Calculated properties

At the DFT-PBE level, MoPdSi (molybdenum palladium silicide) [F$\bar{4}$3m] shows a density of states within about 0.2 eV of the Fermi level of 0.748 states/eV per atom, a mean Fermi velocity of 1.934 10⁵ m/s, a spin polarisation near the Fermi level of 52.20 %, an elastic constant C11 of 148.1 GPa, an elastic constant C12 of 159.9 GPa and an elastic constant C44 of 16.05 GPa.

According to revTPSS, BePbAs$_2$ (beryllium lead arsenide) [R3m] has a density of states within about 0.2 eV of the Fermi level of 0.117 states/eV per atom.

At the WC level, LaScAlN$_3$ (lanthanum scandium aluminum nitride) [P3m1] (constrained to the YScAlN$_3$ lattice) shows a density of states within about 0.2 eV of the Fermi level of 0.081 states/eV per atom.

According to GFN1-xTB (tight binding), TiO [Pm-3m] has a density of states within about 0.2 eV of the Fermi level of 1.986 states/eV per atom and an energy relative to the C2/m structure of 33.37 meV/atom.

At the AM05 level, a two-dimensional structure of RuCoCl$_6$ (ruthenium cobalt chloride) shows a density of states within about 0.2 eV of the Fermi level of 0.932 states/eV per atom, a spin polarisation near the Fermi level of -66.19 % and a largest spin moment on one atom of 0.498 μB.

According to DFT-PBE, RuIr intermetallic [P$\bar{6}$m2] ((0001) biaxial strain, ε = -2%) has a density of states within about 0.2 eV of the Fermi level of 0.916 states/eV per atom, a mean Fermi velocity of 5.616 10⁵ m/s, an energy relative to the unstrained cell of 27.18 meV/atom and a mean in-plane stress, positive in tension of -16.19 GPa.

At the DFT (LDA) level, Pd3Au3Sn2 [Pmm2] (-1.6% biaxial strain in the (001) plane) shows a density of states within about 0.2 eV of the Fermi level of 0.418 states/eV per atom.

At the DFT-r2SCAN level, Zr$_2$Ir intermetallic [I4/mcm] (+1% equibiaxial strain in (001), other strain components zero) shows a density of states within about 0.2 eV of the Fermi level of 0.986 states/eV per atom, an energy relative to the unstrained cell of 4.451 meV/atom and a mean in-plane stress, positive in tension of 3.516 GPa.

When Mn3GaC (Pm-3m) is measured, the ordered moment is 1.8 μB (cubic perovskite type, for Mn, 4.2 K, antiferromagnetic state, neutron diffraction). At the DFT-r2SCAN level, antiperovskite Mn$_3$GaC shows a density of states within about 0.2 eV of the Fermi level of 0.724 states/eV per atom, a spin polarisation near the Fermi level of -1.39 % and a largest spin moment on one atom of 2.798 μB.

At the PBE+D3 level, ordered CGe$_{0.5}$Si$_{0.5}$ [C2/m] shows a density of states within about 0.2 eV of the Fermi level of 0.154 states/eV per atom.

At the revPBE level, Pd [Fm-3m] (at 7.5 GPa) shows a density of states within about 0.2 eV of the Fermi level of 2.033 states/eV per atom and a mean Fermi velocity of 3.054 10⁵ m/s.

According to WC, a sheet of Ti2S3Se (on the lattice of Mo2S3Se) (remark: doubtful) has a density of states within about 0.2 eV of the Fermi level of 0.287 states/eV per atom.

At the DFT (LDA) level, YMnAl intermetallic [P4/nmm] (constrained to the YMnSi lattice) shows a density of states within about 0.2 eV of the Fermi level of 0.985 states/eV per atom, a spin polarisation near the Fermi level of -38.58 % and a largest spin moment on one atom of 2.584 μB.

According to DFT (LDA), Ag$_2$H$_2$PCl [Amm2] (pressurized to 6 GPa) has a density of states within about 0.2 eV of the Fermi level of 0.067 states/eV per atom.

According to DFT-PBE, In$_2$NAs [R3m] has a density of states within about 0.2 eV of the Fermi level of 0.139 states/eV per atom.

According to TPSS, Ba4BiSb [I4mm] (-3% biaxial strain in the (001) plane, other dimensions held) (remark: doubtful) has a density of states within about 0.2 eV of the Fermi level of 0.678 states/eV per atom.

According to DFT-PBEsol, Sc$_6$AlB$_2$Sb [P4/mmm] has a density of states within about 0.2 eV of the Fermi level of 0.344 states/eV per atom.

At the DFT-PBEsol level, SrZn$_2$N$_2$ (strontium zinc nitride) [P2/m] (-0.8% [100] uniaxial strain) shows a density of states within about 0.2 eV of the Fermi level of 0.209 states/eV per atom, an energy relative to the unstrained cell of 0.317 meV/atom and a uniaxial stress, positive in tension of -0.763 GPa.

At the DFT-r2SCAN level, TiMo intermetallic [Cmmm] shows a density of states within about 0.2 eV of the Fermi level of 1.116 states/eV per atom and a mean Fermi velocity of 4.616 10⁵ m/s.

According to PBE+D3(BJ), VCl$_3$ (vanadium(III) chloride) [R$\bar{3}$] (pressurized to 4 GPa) has a density of states within about 0.2 eV of the Fermi level of 0.793 states/eV per atom, a spin polarisation near the Fermi level of 100 % and a largest spin moment on one atom of 1.816 μB.

According to DFT-PBE, hexagonal tantalum diboride (+1.5% equibiaxial strain in (0001), other strain components zero) has a density of states within about 0.2 eV of the Fermi level of 0.352 states/eV per atom, a mean Fermi velocity of 8.276 10⁵ m/s, an energy relative to the unstrained cell of 8.424 meV/atom and a mean in-plane stress, positive in tension of 10.34 GPa.

According to DFT-PBEsol, BaSnNb$_2$O$_6$ (barium tin niobium oxide) [P4/mmm] has a density of states within about 0.2 eV of the Fermi level of 0.305 states/eV per atom.

At the revTPSS level, A15 V3Si [Pm-3n] shows a density of states within about 0.2 eV of the Fermi level of 1.516 states/eV per atom.

At the DFT (LDA) level, NiAs-type CoS [P63/mmc] (on the lattice of CrS) shows a density of states within about 0.2 eV of the Fermi level of 0.705 states/eV per atom and a mean Fermi velocity of 2.816 10⁵ m/s.